With HSE06@PBE, we obtain for 1T-SnSe₂ (#164) a calculated band gap of 0.92 eV. Experiment gives SnSe2 (P-3m1) a band gap of 0.97 eV (trigonal).